In2O3 (Ia-3) with Y on 3.12% of the In sites (9.5×10²⁰ cm⁻³), periodic array of neutral dopants, site beside 6 O, at the undoped r2SCAN lattice, a competing form, moved to the site beside 6 O, site symmetry -3 | r2SCAN (remark: not checked against measurements) | energy relative to the preferred form with site symmetry 2: 0.08 eV | mean nearest-neighbour distance of yttrium: 2.255 Å | shift of Y away from its nominal lattice site: 0.00 Å
Ta-doped In2O3 (Ia-3, 6.25% of In sites substituted, 1.9×10²¹ cm⁻³), periodic array of neutral dopants, site beside 6 O, at the undoped r2SCAN lattice, a competing form, moved to the site beside 6 O, site symmetry -3 | r2SCAN (remark: not checked against measurements) | energy relative to the preferred form with site symmetry 2: 0.24 eV | mean nearest-neighbour distance of tantalum: 2.014 Å | shift of Ta away from its nominal lattice site: 0.00 Å